Calculated properties

AgCu8 (R-3, no. 148) was studied in PET-OMat-S (machine-learned potential), where its polycrystalline shear modulus in the Voigt-Reuss-Hill approximation equals 39.04 GPa, its Hill-averaged Young's modulus equals 106.7 GPa, its total energy with respect to the I4/mmm structure equals 9.28 meV atom⁻¹, its Hill-averaged Poisson ratio equals 0.366, its longitudinal acoustic velocity (polycrystalline average) equals 4.507 km s⁻¹ and its polycrystalline transverse sound velocity equals 2.072 km s⁻¹.

ruthenium diselenide (RuSe2) (P-3m1, no. 164) was studied in rev-vdW-DF2, where its bulk modulus K equals 64 GPa.

Nb2V2B3 (C2/m, no. 12) was studied in DFT (PBEsol) (remark: without LO-TO splitting), where its highest optical phonon frequency at Γ equals 688 cm^-1.

Rb2I3BrF2 (Pmm2) was studied in HSE06 hybrid DFT, where its calculated density equals 3.938 g/cm^3 and its average nearest-neighbor distance ⟨dNN⟩ equals 2.607 angstrom.

Within DFT (PBEsol), V5Se4 (I4/m, no. 87) (under biaxial strain of +2.25% in the (001) plane) is found to have a V/N of 16 Å³/atom.

Within PBEsol+DMFT, VS3 (P-1, no. 2) (+1.5% [100]/[010] shear strain) is found to have a largest lasting magnetic moment of any d shell in the paramagnetic regime of 0.996 μ_B, a maximum instantaneous local moment of a d shell of 1.929 μ_B and an effective mass enhancement of 3.060.

neptunium(IV) bromide (NpBr4) (I41/amd, no. 141) ((100) plane strained biaxially by +2.25%, remaining dimensions unchanged) was studied in DFT (PBEsol), where its maximum spin magnetic moment on a single atom equals 3.098 μ_B, its E(ε) − E(0) equals 6.751 meV atom⁻¹ and its average in-plane stress (tensile positive) equals 1.517 GPa.

Sr4IrAg3 (R-3m) was studied in HSE06 hybrid DFT, where its calculated electronic band gap equals 0.0 eV.

xenon (Xe) (Im-3m, no. 229) was studied in DFT-LDA, where its calculated smallest valence-to-conduction band gap at the same k-point equals 5.802 eV. In experiments on Xe (solid, Fm-3m), the band gap is 9.3 eV (55 K).

MnNi5 (Cmmm) was studied in MEAM (force field), where its bulk modulus K equals 181 GPa.

Within DFT (PBEsol), In3VO7 (R3m, no. 160) (under biaxial strain of +2% in the (0001) plane) is found to have a V/N of 15 Å³/atom.

Within WC, CrMn2 (Fd-3m, no. 227) is found to have an electronic DOS in a window of about ±0.2 eV centered on the Fermi energy of 1.431 states/eV per atom.